| compound | symmetry | case | theory | remark | d(In–N) of the most stretched bond at tensile strain ε = 10.3% [Å] |
|---|---|---|---|---|---|
| InP | F-43m, no. 216 | ordered alloy with N substituting for 1 of 8 P atoms, electrically neutral F-43m cell of In8P7N, tensile test along [111], fully relaxed apart from the imposed strain | r²SCAN | past the peak, where the crystal may have given way | 3.514 |